Simulation summary

optB88-vdW//rev-vdW-DF2 run on Ir(cyclo[CH2CHCHCHCHCH])(MeCp) adsorbed on Ir(100) (remark: the same calculation in rev-vdW-DF2 missed its lab check; a bond is so stretched that an adsorbate may be little more than its pieces; an adsorbate's ring lies on the surface, and has nearly left its metal) finished: formation energy w.r.t. Ir(s) + CH4(g) + H2(g) = 8.58 eV